* amorphous In-Ga-Zn oxide (In:Ga:Zn = 3:2:1), Ga atom (bonded to 5 O; 3.20 Å from the defect) at an O vacancy holding one H (charge +1; as H on metal; the missing O was bonded to 1 In, 1 Ga and 2 Zn; nearest metals Ga at 1.9 Å, Zn at 2.3 Å, In at 2.5 Å, Zn at 2.6 Å and Ga at 3.2 Å): LAK on r²SCAN geometries (remark: such values missed their lab check; a learned potential made the glass; includes a lasting rearrangement of the glass) quadrupole coupling C_Q of ⁷¹Ga 17.4 MHz
* Bi_6 cluster on the clean MgO(100) surface, unreacted with the surface: PBEsol (remark: the same calculation in r2SCAN+rVV10 missed its lab check; the flat form isn't level) energy of the heaped or upright form less the flat-lying form -1.68 eV
* diamond-cubic Ge, O<sub>i</sub>–Al<sub>Ge</sub> center, at the measured lattice, charge -1, Cs symmetry, local vibrational mode: the highest of 4, shared by the defect's Al and O: r2SCAN harmonic wavenumber 953 cm-1, harmonic wavenumber (64-site cell, one k-point) 955 cm-1, harmonic wavenumber (¹⁸O in place of ¹⁶O at the defect's O) 909 cm-1
* two-dimensional WS<sub>2</sub> monolayer, one impact of a neutral 25 eV H atom, incident along the normal, on a line that passes 0.49 Å from S at the top and 1.42 Å from W 1.6 Å below the top, slab at 0 K, depths below the host's highest atom, negative above it: r²SCAN molecular dynamics (remark: the pseudopotentials make the closest collision's repulsion too low; one trajectory, not a mean) distance from the projectile to its nearest atom (at 0.1 fs) 3.00 Å, distance from the projectile to its nearest atom (at 1 fs) 2.38 Å, distance from the projectile to its nearest atom (at 2 fs) 1.77 Å, distance from the projectile to its nearest atom (at 2.9 fs) 1.18 Å, distance from the projectile to its nearest atom (at 4.1 fs) 0.79 Å, distance from the projectile to its nearest atom (at 5.2 fs) 1.34 Å
* HfZrO<sub>4</sub> in Pc, No. 7, V<sub>O</sub>–Al<sub>Zr</sub> center, polar orthorhombic phase, Hf and Zr in alternate (001) planes, charge 0, spin 1/2, on the O site with 2 Hf and 2 Zr at a mean 2.19 Å, about C1 symmetry, nucleus: Zr with 6 O at 2.04 to 2.24 Å, with the most spin: HSE06 net spin on the atom (in its Voronoi cell) 0.350 electrons, net s spin on the atom (in its PAW sphere) 0.031 electrons, net p spin on the atom (in its PAW sphere) 0.006 electrons, net d spin on the atom (in its PAW sphere) 0.165 electrons, net f spin on the atom (in its PAW sphere) 0.001 electrons
* reactant complex of the gas-phase reaction Al(CH3CH(CH3)O)(CH3)2 + SiF(OSiH3)3 → Al(CH3CH(CH3)O)(CH3)F + Si(CH3)(OSiH3)3, singlet; second reactant: a molecular model of a fluoride; surface modeled: silica: ωB97X-D3(BJ) Al-C distance (bond that the reaction breaks) 1.95 Å, Al-C Mayer bond order (bond that the reaction breaks) 1.15, Si-F distance (bond that the reaction breaks) 1.58 Å, Si-F Mayer bond order (bond that the reaction breaks) 1.23, Al-F distance (bond that the reaction forms) 4.20 Å, Al-F Mayer bond order (bond that the reaction forms) 0.00
* gaseous S(OEt)2, name: diethoxosulfur: G0W0@ωB97X-D3(BJ)//ωB97X-D3(BJ) binding energy of occupied level 1 (counted from the highest, with levels of like energy grouped) 8.7 eV, binding energy of occupied level 2 (counted from the highest, with levels of like energy grouped) 11.0 eV, binding energy of occupied level 3 (counted from the highest, with levels of like energy grouped) 12.6 eV, binding energy of occupied level 4 (counted from the highest, with levels of like energy grouped) 12.6 eV, binding energy of occupied level 5 (counted from the highest, with levels of like energy grouped) 13.4 eV, binding energy of occupied level 6 (counted from the highest, with levels of like energy grouped) 14.1 eV
* a regular Si-Si bond near the interface of SiO2 on relaxed Si0.5Ge0.5(001), 0.7 Å into the Si0.5Ge0.5 from interface 2, total charge +1, reaction: Si-H-Si → Si-Si + H on a nearby anion: HISS (remark: one path at one site in one model; the products have a lower arrangement; not checked against measurements) reverse barrier 1.61 eV, reaction energy (final less initial state) 0.47 eV